Relaxed structures from a DFT study of Sn on Zr's site in ZrO2 (P21/c)

They can include metastable forms and reference structures, such as a clean host or a free molecule. Learned potentials proposed many of the starting structures, and made any amorphous part.

A periodic cell (O96SnZr47, charge -2), relaxed in HSE06:
144
Lattice="-4.2917 -10.4497 -5.2508 4.2917 -10.4497 5.2508 -11.1685 5.2249 5.2802" pbc="T T T"
Zr -3.384 -10.223 -3.717
O -4.941 -9.101 -2.738
O -4.487 -11.788 -2.49
O -4.489 -6.574 -2.491
O -2.596 -4.327 -1.854
O -2.622 -14.794 -1.813
O -2.622 -9.566 -1.817
O -7.725 -9.501 -1.835
Zr -6.065 -10.666 -1.52
Zr -6.041 -5.471 -1.516
Zr -3.811 -13.281 -1.092
Zr -8.957 -8.06 -1.095
Zr -3.818 -8.059 -1.079
O -2.104 -17.411 -0.797
O -7.229 -12.15 -0.758
O -2.087 -12.186 -0.814
O -12.422 -6.933 -0.76
O -7.255 -6.938 -0.766
O -2.101 -6.942 -0.789
O -5.202 -4.12 -0.202
O -0.24 -19.634 -0.113
O -5.358 -14.403 -0.105
O -0.22 -14.408 -0.135
O -10.534 -9.168 -0.102
O -5.371 -9.203 -0.106
O -0.227 -9.181 -0.127
O -10.672 -3.96 -0.148
O -0.222 -3.963 -0.118
O -4.9 -11.729 0.137
O -10.083 -6.498 0.139
O -4.914 -6.574 0.161
O -3.041 -13.953 0.806
O -8.207 -8.743 0.808
O -3.036 -8.735 0.797
O -13.38 -3.49 0.835
O -8.449 -3.504 0.76
O -3.021 -3.492 0.802
Zr -1.354 -18.082 1.104
Zr -6.487 -12.831 1.106
Zr -1.324 -12.841 1.092
Zr -11.65 -7.62 1.121
Zr -6.488 -7.623 1.131
Zr -1.327 -7.617 1.102
Zr -11.636 -2.398 1.109
Sn -6.626 -2.428 1.099
Zr -1.335 -2.388 1.109
Zr -4.236 -15.451 1.541
Zr 0.912 -15.452 1.529
Zr -9.408 -10.231 1.546
Zr -4.234 -10.231 1.535
Zr 0.906 -10.234 1.516
Zr -9.428 -5.03 1.547
Zr -4.216 -4.999 1.546
Zr 0.911 -5.005 1.527
Zr -4.279 0.184 1.53
O -2.531 -16.58 1.824
O -2.506 -11.318 1.792
O -7.674 -6.1 1.845
O -2.519 -6.132 1.844
O -2.516 -0.884 1.834
O -7.71 -11.361 1.858
O -12.832 -6.104 1.852
O -7.713 -0.73 1.889
O -5.808 -14.329 2.506
O -0.651 -14.334 2.473
O -10.972 -9.115 2.521
O -5.826 -9.142 2.512
O -0.649 -9.108 2.504
O -10.976 -3.89 2.531
O -0.625 -3.875 2.505
O -5.808 1.379 2.522
O -5.382 -11.787 2.74
O -0.19 -11.812 2.68
O -5.663 -4.072 2.731
O -5.357 -17.001 2.764
O -10.523 -11.794 2.801
O -10.525 -6.588 2.768
O -5.355 -6.64 2.762
O -0.189 -6.575 2.751
O -10.512 -1.346 2.769
O -5.229 -1.2 2.945
O -8.662 -14.773 3.437
O -3.47 -14.787 3.433
O -8.643 -9.56 3.439
O 1.667 -9.567 3.417
O -3.472 -9.531 3.415
O -8.631 -4.334 3.443
O -3.336 -4.242 3.405
O -8.667 0.934 3.487
Zr -6.944 -15.898 3.741
Zr -6.927 -10.668 3.741
Zr -1.745 -10.686 3.722
Zr -1.753 -5.438 3.737
Zr -12.078 -0.22 3.745
Zr -6.918 -0.21 3.748
Zr -12.083 -10.677 3.764
Zr -12.076 -5.446 3.751
Zr -6.892 -5.434 3.753
Zr -4.706 -13.29 4.131
Zr -9.842 -13.279 4.19
Zr 0.477 -13.276 4.158
Zr -9.826 -8.062 4.171
Zr -4.668 -8.069 4.162
Zr 0.465 -8.075 4.167
Zr -9.816 -2.836 4.169
Zr -4.671 -2.831 4.172
Zr -9.85 2.403 4.183
O -3.019 -12.132 4.343
O 2.25 -12.206 4.433
O -8.142 -12.155 4.484
O -8.119 -6.967 4.472
O -2.971 -6.912 4.473
O -8.117 -1.718 4.48
O -6.254 -9.162 5.136
O -1.14 -9.135 5.141
O -0.452 -11.588 5.218
O -6.271 -3.933 5.212
O -10.959 -11.721 5.417
O -5.811 -11.699 5.377
O -10.929 -6.489 5.375
O -5.797 -6.471 5.393
O -0.623 -6.488 5.389
O -10.938 -1.27 5.402
O -10.929 3.969 5.417
O -5.813 -1.273 5.455
O 1.23 -8.745 6.042
O -9.069 -8.732 6.067
O -3.944 -8.674 6.076
O -9.081 -3.496 6.073
O -3.902 -3.516 6.052
O -9.077 1.736 6.097
Zr -7.357 -7.611 6.362
Zr -2.202 -7.605 6.364
Zr -7.357 -2.393 6.39
Zr -5.114 -10.203 6.814
Zr -5.124 -4.989 6.803
O -8.547 -11.352 7.107
O -8.542 -6.106 7.093
O -3.405 -6.101 7.099
O -8.549 -0.883 7.113
O -6.697 -9.09 7.781
O -6.692 -3.873 7.803
O -6.221 -6.558 8.022
Zr -7.79 -5.447 9.007

A periodic cell (O96SnZr47, charge -1, net moment 1 μB), relaxed in HSE06:
144
Lattice="-4.2917 -10.4497 -5.2508 4.2917 -10.4497 5.2508 -11.1685 5.2249 5.2802" pbc="T T T"
Zr -3.387 -10.236 -3.727
O -4.961 -9.117 -2.714
O -4.511 -11.789 -2.457
O -4.498 -6.58 -2.5
O -2.618 -14.772 -1.832
O -7.779 -9.554 -1.82
O -2.615 -9.553 -1.834
O -2.632 -4.353 -1.827
Zr -6.065 -10.672 -1.505
Zr -6.059 -5.449 -1.523
Zr -3.819 -13.285 -1.092
Zr -8.968 -8.059 -1.084
Zr -3.82 -8.068 -1.095
O -2.102 -17.393 -0.785
O -7.264 -12.165 -0.774
O -2.114 -12.161 -0.783
O -12.4 -6.947 -0.773
O -7.255 -6.945 -0.781
O -2.108 -6.949 -0.79
O -5.383 -14.403 -0.114
O -0.233 -14.392 -0.127
O -10.527 -9.183 -0.106
O -5.388 -9.182 -0.102
O -0.23 -9.181 -0.133
O -10.52 -3.958 -0.106
O -5.388 -3.957 -0.115
O -0.225 -3.978 -0.119
O -0.174 -19.556 -0.033
O -10.075 -6.496 0.146
O -4.926 -6.496 0.126
O -4.936 -11.72 0.151
O -3.054 -13.958 0.803
O -8.202 -8.732 0.812
O -3.061 -8.737 0.798
O -13.3 -3.544 0.81
O -8.202 -3.501 0.815
O -3.057 -3.523 0.809
Zr -1.322 -18.078 1.106
Zr -6.5 -12.845 1.118
Zr -1.342 -12.844 1.104
Zr -11.647 -7.619 1.12
Zr -6.491 -7.616 1.112
Zr -1.351 -7.61 1.103
Zr -11.641 -2.394 1.126
Zr -6.49 -2.385 1.114
Zr -1.328 -2.387 1.11
Zr -4.244 -15.454 1.542
Zr 0.912 -15.449 1.524
Zr -4.251 -10.231 1.543
Zr 0.874 -10.218 1.497
Zr -9.397 -5.004 1.545
Zr -4.251 -5.002 1.529
Zr 0.914 -5 1.521
Zr -4.239 0.225 1.534
Zr -9.401 -10.229 1.551
O -2.536 -16.563 1.843
O -2.544 -11.352 1.843
O -7.681 -6.115 1.841
O -2.54 -6.122 1.843
O -7.688 -0.889 1.846
O -2.536 -0.895 1.849
O -7.689 -11.347 1.856
O -12.826 -6.129 1.871
O -5.805 -14.328 2.519
O -0.661 -14.339 2.5
O -10.959 -9.099 2.527
O -5.814 -9.106 2.521
O -0.713 -9.102 2.485
O -10.955 -3.883 2.528
O -5.81 -3.881 2.511
O -0.654 -3.885 2.51
O -5.812 1.346 2.514
O -0.214 -11.797 2.746
O -5.35 -17.019 2.77
O -10.507 -11.761 2.784
O -5.362 -11.792 2.774
O -10.498 -6.566 2.775
O -5.355 -6.572 2.751
O -0.211 -6.563 2.757
O -10.507 -1.346 2.778
O -5.362 -1.342 2.764
O -8.622 -14.781 3.438
O -3.48 -14.778 3.436
O -8.629 -9.552 3.437
O -3.488 -9.561 3.434
O 1.56 -9.538 3.385
O -8.63 -4.331 3.439
O -3.484 -4.331 3.429
O -8.637 0.904 3.434
Zr -6.923 -15.898 3.746
Zr -1.766 -10.668 3.73
Zr -12.077 -5.454 3.746
Zr -6.918 -5.449 3.739
Zr -1.775 -5.441 3.735
Zr -6.93 -0.213 3.74
Zr -12.075 -10.671 3.761
Zr -6.923 -10.673 3.751
Zr -12.076 -0.226 3.755
Zr -9.824 -13.292 4.183
Zr -4.674 -13.281 4.17
Zr 0.483 -13.288 4.163
Zr -9.825 -8.059 4.175
Zr -4.678 -8.056 4.164
Zr 0.459 -8.041 4.161
Zr -9.825 -2.835 4.175
Zr -4.679 -2.837 4.167
Zr -9.853 2.415 4.178
O -8.115 -12.161 4.487
O -2.963 -12.165 4.472
O 2.185 -12.231 4.485
O -8.109 -6.952 4.464
O -2.961 -6.946 4.465
O -8.118 -1.71 4.472
O -6.239 -9.18 5.149
O -1.094 -9.176 5.136
O -6.242 -3.956 5.132
O -10.939 -11.693 5.404
O -5.783 -11.716 5.398
O -0.636 -11.715 5.384
O -10.954 -6.497 5.392
O -5.782 -6.488 5.36
O -0.644 -6.485 5.391
O -10.942 -1.28 5.407
O -5.788 -1.268 5.396
O -10.858 3.864 5.517
O -3.905 -3.513 6.049
O -9.061 -8.744 6.062
O -3.915 -8.726 6.059
O 1.241 -8.731 6.051
O -9.064 -3.507 6.063
O -9.036 1.684 6.061
Zr -7.341 -7.612 6.37
Zr -2.205 -7.612 6.368
Zr -7.348 -2.38 6.373
Zr -5.112 -10.219 6.805
Zr -5.115 -5.009 6.801
O -8.552 -11.359 7.114
O -8.58 -6.132 7.052
O -3.372 -6.105 7.092
O -8.552 -0.904 7.121
O -6.613 -3.812 7.742
O -6.698 -9.129 7.782
O -6.147 -6.621 7.95
Sn -7.877 -5.415 8.954

A periodic cell (O96SnZr47), relaxed in HSE06:
144
Lattice="-4.2917 -10.4497 -5.2508 4.2917 -10.4497 5.2508 -11.1685 5.2249 5.2802" pbc="T T T"
Zr -3.382 -10.229 -3.728
O -4.944 -9.107 -2.748
O -4.492 -11.792 -2.499
O -4.502 -6.567 -2.496
O -2.619 -14.773 -1.837
O -2.617 -9.55 -1.835
O -7.756 -9.535 -1.823
O -2.615 -4.324 -1.837
Zr -6.056 -10.665 -1.519
Zr -6.072 -5.448 -1.523
Zr -3.816 -13.283 -1.097
Zr -8.968 -8.059 -1.085
Zr -3.812 -8.054 -1.097
O -2.11 -17.388 -0.784
O -7.246 -12.16 -0.773
O -2.105 -12.164 -0.785
O -12.412 -6.947 -0.771
O -7.263 -6.93 -0.773
O -2.103 -6.936 -0.788
O -0.225 -19.632 -0.128
O -5.382 -14.405 -0.12
O -0.227 -14.405 -0.122
O -10.526 -9.183 -0.1
O -5.377 -9.173 -0.116
O -0.226 -9.18 -0.124
O -10.536 -3.96 -0.111
O -5.403 -3.954 -0.116
O -0.224 -3.956 -0.132
O -4.921 -11.714 0.133
O -10.087 -6.498 0.147
O -4.926 -6.486 0.133
O -3.05 -13.96 0.794
O -8.199 -8.732 0.808
O -3.047 -8.731 0.795
O -13.353 -3.513 0.813
O -8.226 -3.522 0.791
O -3.044 -3.519 0.784
Zr -1.346 -18.071 1.103
Zr -6.495 -12.833 1.111
Zr -1.345 -12.838 1.109
Zr -11.648 -7.62 1.126
Zr -6.493 -7.605 1.113
Zr -1.338 -7.612 1.106
Zr -11.646 -2.391 1.125
Sn -6.524 -2.441 1.051
Zr -1.338 -2.386 1.102
Zr -4.25 -15.453 1.531
Zr 0.906 -15.454 1.525
Zr -4.246 -10.219 1.531
Zr 0.908 -10.227 1.53
Zr -9.406 -5.007 1.547
Zr -4.245 -4.991 1.533
Zr 0.906 -5.004 1.527
Zr -9.399 -10.222 1.55
Zr -4.259 0.209 1.554
O -2.541 -16.575 1.84
O -2.537 -11.341 1.841
O -2.54 -6.119 1.842
O -2.532 -0.899 1.847
O -7.689 -11.341 1.855
O -12.844 -6.127 1.862
O -7.694 -6.121 1.858
O -7.647 -0.931 1.858
O -5.818 -14.33 2.508
O -0.656 -14.329 2.506
O -10.966 -9.107 2.53
O -5.808 -9.091 2.514
O -0.657 -9.105 2.507
O -10.969 -3.884 2.524
O -0.661 -3.88 2.502
O -5.82 -3.803 2.48
O -5.807 1.359 2.52
O -5.36 -17.01 2.766
O -10.516 -11.793 2.784
O -5.362 -11.786 2.76
O -0.21 -11.786 2.777
O -10.515 -6.569 2.781
O -0.211 -6.566 2.757
O -5.365 -6.54 2.767
O -10.509 -1.347 2.772
O -5.303 -1.282 2.835
O -8.635 -14.78 3.435
O -3.487 -14.776 3.416
O -8.632 -9.545 3.439
O -3.483 -9.547 3.423
O 1.68 -9.548 3.414
O -8.637 -4.325 3.433
O -3.504 -4.329 3.425
O -8.619 0.885 3.418
Zr -6.93 -15.904 3.744
Zr -6.926 -10.667 3.747
Zr -1.784 -10.67 3.739
Zr -6.936 -5.443 3.749
Zr -1.778 -5.446 3.732
Zr -12.073 -0.223 3.75
Zr -12.08 -10.674 3.759
Zr -12.079 -5.446 3.757
Zr -6.904 -0.239 3.755
Zr -4.705 -13.289 4.143
Zr -9.829 -13.286 4.175
Zr 0.479 -13.285 4.155
Zr -9.833 -8.059 4.181
Zr -4.68 -8.052 4.165
Zr 0.477 -8.066 4.16
Zr -9.828 -2.834 4.176
Zr -4.675 -2.807 4.163
Zr -9.823 2.375 4.165
O -8.12 -12.162 4.482
O -2.983 -12.174 4.455
O 2.174 -12.153 4.47
O -8.122 -6.931 4.489
O -2.969 -6.939 4.471
O -8.123 -1.714 4.497
O -6.235 -9.183 5.144
O -1.083 -9.199 5.137
O -6.237 -3.957 5.133
O -0.673 -11.759 5.43
O -10.946 -11.721 5.407
O -5.79 -11.724 5.391
O -10.946 -6.497 5.416
O -5.789 -6.498 5.397
O -0.641 -6.499 5.385
O -10.942 -1.27 5.405
O -5.794 -1.274 5.42
O -10.943 3.951 5.401
O -3.902 -8.745 6.047
O 1.241 -8.741 6.047
O -9.06 -8.741 6.065
O -9.062 -3.52 6.065
O -3.91 -3.504 6.061
O -9.059 1.702 6.057
Zr -7.348 -7.622 6.379
Zr -2.2 -7.616 6.367
Zr -7.359 -2.391 6.382
Zr -5.078 -10.248 6.79
Zr -5.104 -4.998 6.788
O -8.553 -11.352 7.114
O -8.554 -6.133 7.119
O -3.4 -6.128 7.101
O -8.558 -0.905 7.123
O -6.658 -9.119 7.768
O -6.67 -3.887 7.771
O -6.22 -6.576 8.024
Zr -7.782 -5.451 9.003

A periodic cell (O96SnZr47), relaxed in HSE06:
144
Lattice="-4.2917 -10.4497 -5.2508 4.2917 -10.4497 5.2508 -11.1685 5.2249 5.2802" pbc="T T T"
Zr -3.382 -10.256 -3.728
O -4.943 -9.106 -2.758
O -4.5 -11.788 -2.471
O -4.496 -6.564 -2.493
O -2.613 -14.781 -1.832
O -2.617 -9.559 -1.83
O -7.768 -9.544 -1.826
O -2.609 -4.317 -1.844
Zr -6.064 -10.672 -1.509
Zr -6.054 -5.441 -1.511
Zr -3.813 -13.29 -1.091
Zr -8.963 -8.057 -1.085
Zr -3.811 -8.064 -1.103
O -2.108 -17.391 -0.783
O -7.263 -12.157 -0.768
O -2.103 -12.171 -0.786
O -12.408 -6.939 -0.764
O -7.255 -6.933 -0.775
O -2.106 -6.935 -0.79
O -0.235 -19.709 -0.161
O -5.38 -14.406 -0.112
O -0.223 -14.421 -0.126
O -10.526 -9.179 -0.107
O -5.376 -9.176 -0.119
O -0.233 -9.182 -0.132
O -10.536 -3.957 -0.105
O -0.222 -3.972 -0.121
O -5.365 -3.943 -0.123
O -4.93 -11.72 0.145
O -10.076 -6.495 0.143
O -4.926 -6.486 0.137
O -3.046 -13.966 0.799
O -8.196 -8.737 0.806
O -3.049 -8.733 0.794
O -13.379 -3.509 0.814
O -8.199 -3.513 0.803
O -3.034 -3.498 0.778
Zr -1.351 -18.069 1.108
Zr -6.492 -12.84 1.118
Zr -1.34 -12.845 1.106
Zr -11.639 -7.622 1.122
Zr -6.488 -7.61 1.115
Zr -1.344 -7.608 1.103
Zr -11.653 -2.392 1.123
Zr -6.49 -2.387 1.11
Zr -1.319 -2.374 1.114
Zr -4.246 -15.454 1.539
Zr 0.905 -15.459 1.525
Zr -9.395 -10.231 1.543
Zr -4.244 -10.225 1.535
Zr 0.881 -10.223 1.502
Zr -9.398 -5.003 1.544
Zr -4.239 -4.987 1.526
Zr 0.909 -5.004 1.525
Zr -4.242 0.221 1.535
O -2.535 -16.58 1.847
O -2.534 -11.349 1.842
O -2.536 -6.115 1.84
O -7.689 -11.352 1.857
O -12.829 -6.127 1.867
O -7.687 -6.123 1.853
O -7.69 -0.897 1.85
O -2.537 -0.899 1.856
O -5.809 -14.334 2.516
O -0.649 -14.329 2.504
O -10.96 -9.114 2.524
O -5.809 -9.107 2.515
O -0.659 -9.103 2.499
O -10.965 -3.882 2.522
O -5.808 -3.88 2.51
O -0.648 -3.879 2.51
O -5.808 1.344 2.513
O -5.361 -17.016 2.764
O -10.509 -11.801 2.772
O -5.358 -11.793 2.77
O -0.205 -11.788 2.75
O -10.504 -6.573 2.773
O -5.358 -6.564 2.77
O -0.21 -6.565 2.756
O -10.516 -1.339 2.773
O -5.359 -1.341 2.762
O -8.629 -14.769 3.425
O -3.476 -14.775 3.426
O -8.631 -9.556 3.436
O -3.477 -9.548 3.424
O 1.652 -9.54 3.401
O -8.632 -4.327 3.433
O -3.473 -4.312 3.416
O -8.633 0.903 3.435
Zr -6.924 -15.902 3.746
Zr -6.922 -10.676 3.748
Zr -1.77 -10.672 3.735
Zr -6.925 -5.449 3.745
Zr -1.772 -5.443 3.734
Zr -6.928 -0.216 3.741
Zr -12.075 -10.682 3.753
Zr -12.078 -5.454 3.751
Zr -12.075 -0.222 3.756
Zr -9.829 -13.296 4.172
Zr -4.677 -13.286 4.167
Zr 0.507 -13.264 4.15
Zr -9.828 -8.067 4.171
Zr -4.677 -8.061 4.166
Zr 0.472 -8.055 4.156
Zr -9.832 -2.834 4.17
Zr -4.678 -2.831 4.163
Zr -9.843 2.402 4.193
O -8.123 -12.169 4.483
O -2.968 -12.16 4.473
O 2.23 -12.132 4.468
O -8.118 -6.945 4.479
O -2.971 -6.931 4.475
O -8.124 -1.712 4.478
O -6.241 -9.183 5.146
O -1.092 -9.177 5.133
O -6.239 -3.957 5.141
O -10.948 -11.747 5.407
O -5.794 -11.723 5.399
O -0.633 -11.715 5.382
O -10.945 -6.501 5.4
O -5.792 -6.502 5.414
O -0.638 -6.493 5.388
O -10.942 -1.277 5.405
O -5.793 -1.27 5.392
O -10.887 3.894 5.475
O 1.24 -8.737 6.044
O -9.066 -8.739 6.063
O -3.907 -8.739 6.052
O -9.07 -3.511 6.055
O -3.91 -3.515 6.053
O -9.048 1.697 6.067
Zr -7.366 -7.617 6.378
Zr -2.201 -7.617 6.364
Zr -7.363 -2.389 6.366
Zr -5.106 -10.223 6.799
Zr -5.105 -5.003 6.793
O -8.552 -11.348 7.111
O -8.566 -6.113 7.094
O -3.409 -6.134 7.11
O -8.554 -0.907 7.117
O -6.666 -9.088 7.777
O -6.694 -3.884 7.773
O -6.256 -6.529 8.069
Sn -7.815 -5.397 8.941

A periodic cell (O96SnZr47, charge -1, net moment 1 μB), relaxed in HSE06:
144
Lattice="-4.2917 -10.4497 -5.2508 4.2917 -10.4497 5.2508 -11.1685 5.2249 5.2802" pbc="T T T"
Zr -3.383 -10.226 -3.723
O -4.942 -9.102 -2.744
O -4.489 -11.789 -2.496
O -4.495 -6.568 -2.493
O -2.618 -14.78 -1.827
O -2.618 -9.556 -1.828
O -7.742 -9.52 -1.83
O -2.609 -4.327 -1.842
Zr -6.062 -10.666 -1.521
Zr -6.054 -5.455 -1.517
Zr -3.813 -13.281 -1.096
Zr -8.961 -8.06 -1.092
Zr -3.815 -8.056 -1.089
O -2.104 -17.397 -0.792
O -7.24 -12.157 -0.771
O -2.097 -12.17 -0.799
O -12.416 -6.938 -0.766
O -7.258 -6.933 -0.771
O -2.102 -6.939 -0.789
O -5.319 -4.024 -0.151
O -0.231 -19.632 -0.121
O -5.37 -14.402 -0.114
O -0.222 -14.404 -0.129
O -10.529 -9.175 -0.103
O -5.374 -9.186 -0.113
O -0.225 -9.179 -0.128
O -10.588 -3.958 -0.127
O -0.222 -3.958 -0.125
O -4.913 -11.72 0.134
O -10.084 -6.497 0.142
O -4.92 -6.525 0.145
O -3.044 -13.956 0.798
O -8.201 -8.738 0.806
O -3.041 -8.734 0.795
O -13.363 -3.502 0.822
O -8.314 -3.521 0.773
O -3.037 -3.503 0.796
Zr -1.349 -18.073 1.104
Zr -6.493 -12.832 1.104
Zr -1.332 -12.838 1.099
Zr -11.648 -7.619 1.122
Zr -6.489 -7.615 1.121
Zr -1.333 -7.612 1.103
Zr -11.642 -2.391 1.118
Sn -6.582 -2.42 1.062
Zr -1.338 -2.387 1.104
Zr -4.24 -15.45 1.534
Zr 0.909 -15.45 1.528
Zr -9.402 -10.226 1.546
Zr -4.239 -10.225 1.533
Zr 0.909 -10.229 1.52
Zr -9.414 -5.02 1.547
Zr -4.238 -4.994 1.541
Zr 0.909 -5.003 1.526
Zr -4.268 0.199 1.536
O -2.535 -16.575 1.832
O -2.523 -11.334 1.822
O -2.528 -6.125 1.843
O -2.523 -0.888 1.836
O -7.697 -11.35 1.854
O -12.837 -6.116 1.857
O -7.684 -6.115 1.852
O -7.69 -0.829 1.873
O -5.814 -14.329 2.506
O -0.655 -14.33 2.491
O -10.966 -9.109 2.524
O -5.815 -9.118 2.512
O -0.652 -9.106 2.504
O -10.969 -3.885 2.524
O -0.644 -3.877 2.503
O -5.808 1.367 2.519
O -5.756 -3.955 2.606
O -0.196 -11.798 2.718
O -5.357 -17.006 2.764
O -10.517 -11.792 2.79
O -5.369 -11.788 2.751
O -10.518 -6.576 2.772
O -5.354 -6.593 2.764
O -0.197 -6.569 2.753
O -10.512 -1.345 2.771
O -5.273 -1.251 2.875
O -8.644 -14.774 3.437
O -3.479 -14.778 3.422
O -8.636 -9.554 3.438
O 1.672 -9.558 3.416
O -3.476 -9.541 3.42
O -8.634 -4.33 3.438
O -3.423 -4.292 3.419
O -8.641 0.913 3.45
Zr -6.934 -15.901 3.741
Zr -6.924 -10.667 3.743
Zr -1.755 -10.674 3.727
Zr -6.905 -5.432 3.745
Zr -1.764 -5.443 3.734
Zr -12.078 -0.219 3.749
Zr -6.911 -0.223 3.749
Zr -12.079 -10.673 3.76
Zr -12.076 -5.445 3.752
Zr -4.709 -13.292 4.136
Zr -9.835 -13.282 4.182
Zr 0.472 -13.278 4.159
Zr -9.825 -8.057 4.175
Zr -4.671 -8.061 4.163
Zr 0.473 -8.067 4.162
Zr -9.821 -2.834 4.172
Zr -4.678 -2.825 4.162
Zr -9.836 2.391 4.173
O -2.995 -12.153 4.411
O 2.214 -12.182 4.448
O -8.127 -12.16 4.482
O -8.117 -6.948 4.478
O -2.968 -6.926 4.472
O -8.118 -1.715 4.487
O -6.244 -9.172 5.139
O -1.113 -9.157 5.138
O -6.253 -3.944 5.175
O -0.561 -11.665 5.307
O -10.95 -11.72 5.412
O -5.798 -11.713 5.385
O -10.936 -6.491 5.391
O -5.79 -6.481 5.392
O -0.63 -6.49 5.386
O -10.94 -1.268 5.403
O -5.801 -1.271 5.432
O -10.935 3.961 5.408
O 1.237 -8.74 6.043
O -9.064 -8.733 6.067
O -3.923 -8.708 6.063
O -9.071 -3.504 6.069
O -3.907 -3.509 6.055
O -9.067 1.72 6.075
Zr -7.352 -7.612 6.367
Zr -2.199 -7.61 6.364
Zr -7.356 -2.39 6.385
Zr -5.1 -10.222 6.803
Zr -5.112 -4.993 6.796
O -8.55 -11.349 7.109
O -8.545 -6.115 7.103
O -3.401 -6.113 7.101
O -8.55 -0.891 7.117
O -6.679 -9.102 7.775
O -6.678 -3.878 7.788
O -6.219 -6.565 8.022
Zr -7.785 -5.449 9.005
